aluminium nitride, Sc–Ca complex (ScAl–CaAl), charge -1, atom: Ca with 4 N at 2.20 to 2.24 Å, part of the defect by r2SCAN ΔSCF (remark: such values missed their lab check, which had only other elements) -> Ca 2p core-level binding energy shift relative to substitutional Ca on the Al site in charge state -1 0.02 eV, Ca 2p initial-state CLS vs. Ca_Al (q = -1) 0.05 eV, final-state contribution to the Ca 2p core-level shift relative to Ca on the Al site in charge state -1 -0.03 eV